{"formula": "La2ScAlO6", "sg": "R-3", "xc": "LDA", "calculated E_gap [eV]": 4.38}
{"formula": "MgSnO2", "sg": "Pmm2", "xc": "PET-MAD-S 1.6 (machine-learned potential)", "mean atomic volume [Å^3/atom]": 18.0}
{"formula": "ZrTaCoSi2", "sg": "I-4m2", "case": "-2% isotropic strain within the (001) plane", "xc": "PBE", "net magnetization [μB/atom]": 0.34}
{"formula": "lithium metagermanate", "sg": "Cmc21", "case": "+0.5% isotropic strain within the (010) plane", "xc": "PBE", "remark": "doubtful", "hole eff. mass (directional harmonic avg.) [m₀]": 2.952}
{"formula": "manganese(II) telluride", "sg": "P63/mmc", "case": "+1% isotropic strain within the (0001) plane", "xc": "PBEsol", "remark": "doubtful", "electronic density of states near the Fermi level (within about 0.2 eV) [states/eV per atom]": 0.408}
{"formula": "ordered WS0.5Se1.5", "sg": "P3m1", "case": "+0.75% strain applied along the [1-100] axis", "xc": "r²SCAN+D3(BJ)", "E_strain [meV atom⁻¹]": 0.719, "uniaxial stress (tension positive) [GPa]": 1.528}
{"formula": "Si2GeSn", "sg": "Pmm2", "case": "+3% biaxial strain in the (001) plane", "xc": "PBE", "E_strain [meV atom⁻¹]": 15.24, "half-trace of the in-plane stress tensor (compression negative) [GPa]": 3.131}
{"formula": "In3GaTe2Se2", "sg": "P3m1", "xc": "SevenNet-l3i5+D3(BJ) (machine-learned potential)", "bulk modulus B [GPa]": 23}
{"formula": "neodymium monoselenide", "sg": "Fm-3m", "case": "in the unit cell of NdTe", "xc": "LDA", "⟨vF⟩ [10⁵ m/s]": 0.595, "spin polarisation in the vicinity of the Fermi level [%]": 94.65, "largest on-site spin moment [μ_B]": 3.958, "experiment": "unstrained NdSe (cubic, Fm-3m): ordered moment 1.57 μB (for Nd, 4.2 K)"}
{"formula": "CoNi3Si8", "sg": "C2/m", "case": "+1.5% biaxial strain in the (010) plane", "xc": "PBE", "longest Si–X distance (X = first-shell neighbor) [Å]": 2.718, "strain along the (010) plane normal [%]": -1.155}
{"formula": "Hf2TiVO8", "sg": "Cm", "xc": "PBEsol", "formation enthalpy [eV atom⁻¹]": -3.16}
{"formula": "BaPbZr2O6", "sg": "P4/mmm", "xc": "LAK", "calculated minimum direct band gap [eV]": 3.893}
{"formula": "SrLaFeO4", "sg": "Cmcm", "xc": "PBE", "calculated E_gap [eV]": 0.00}
{"formula": "potassium arsenide", "sg": "P63/mmc", "xc": "LDA", "remark": "doubtful: the gap is so narrow that the bands may be crossed or inverted", "calculated minimum direct band gap [eV]": 0.140}
{"formula": "1T-hafnium diselenide", "sg": "P-3m1", "case": "+0.8% strain applied along the [11-20] axis", "xc": "PBE+D3(BJ)", "lowest optical phonon frequency at Γ (imaginary shown as negative) [cm^-1]": 97.10, "relative permittivity εr (electronic contribution, averaged over directions)": 12.47, "experiment": "unstrained HfSe2 (P-3m1): electronic permittivity 8.05 (in the basal plane, infrared reflectivity)"}
{"formula": "TiSiP2I2", "sg": "Pm", "case": "at 1 GPa", "xc": "r²SCAN+D3(BJ)", "electronic density of states near the Fermi level (within about 0.2 eV) [states/eV per atom]": 0.252}